gas-phase dissociative electron attachment e⁻ + SiHMe(OEt) → SiHMe + OEt⁻ | PBE0-D3(BJ)//ωB97X-D3(BJ) (remark: not checked against measurements) | thermochemical threshold Eth(0 K): 2.28 eV
amorphous InGaZnO4 of low density (5.53 g/cm³), O atom (bonded to 2 In and 1 Ga at 1.83 to 2.13 Å), defect-free, quenched sample 4 | r2SCAN with semicore states (remark: such values missed their lab check; a learned potential made the glass) | ¹⁷O quadrupole coupling constant (C_Q): 5.86 MHz
P21/c ZrO2 with 6.25% of the cations replaced by Sm, charge-balanced by O vacancies at 1.56% site concentration, stress-free, one quasi-random Zr30Sm2O63 cell | r2SCAN+rVV10 (remark: not checked against measurements) | ⟨ε∞⟩: 4.80
In-Ga-Zn oxide (amorphous, 5:1:3 metal atomic ratio), O atom (bonded to 2 In and 2 Zn at 1.99 to 2.23 Å) (the lower in coupling of 2 such), defect-free, quenched sample 4 | r2SCAN with semicore states (remark: such values missed their lab check; a learned potential made the glass; the sign means little, as η is near 1) | ¹⁷O quadrupole coupling constant (C_Q): -2.63 MHz
amorphous SiO2 with 4.1 OH/nm², band of the O-H stretch of weakly hydrogen-bonded OH bonded to Si (one mode per cell) at the reacting site before the step O-H* + HfCl4 → O-HfCl3* + HCl, 1.5 nm² cell | PBEsol (remark: not checked against measurements; one small patch, and a learned potential made the glass; rough, from few k-points) | infrared intensity per cell, sum of the two in-plane polarizations: 280 km/mol
SiGe (space group F-43m) doped with 7.3×10²⁰ cm⁻³ In occupying 3.12% of the Ge sublattice, ordered alloy, periodic array of neutral dopants, at the undoped r2SCAN lattice, no spin-orbit coupling | HSE06 on r2SCAN geometries (remark: not checked against measurements) | Ω_cell × rms hole–dopant matrix element Mkk′ for k and k′ 0.57 Å⁻¹ apart at 0.34 eV from the band edge: 110 eV Å³
(Ca, Hf)-codoped w-AlN with Ca on 12.5% and Hf on 12.5% of cation sites, stress-free, one quasi-random Al36Ca6Hf6N48 cell, uniform polarization reversal through the layered hexagonal structure | HSE06 on r2SCAN+rVV10 geometries (remark: not checked against measurements) | polarisation switching barrier: 164.9 meV per formula unit
a-Si2N2O surface with 1.7 NH2 nm⁻², 3.4 OH nm⁻² and 3.4 NH nm⁻², GeH4 adsorbed, 1.18 nm² cell | r2SCAN+rVV10 (remark: one patch of a glass that a learned potential made; the slab has a lower form) | adsorption-induced change in cell dipole moment, positive with the positive end outward: -0.01 e Å | zero-point correction to the adsorption energy, ΔE_ZPE: 0.04 eV | harmonic adsorption entropy at 250 °C and 1 bar: -115 J/(mol K)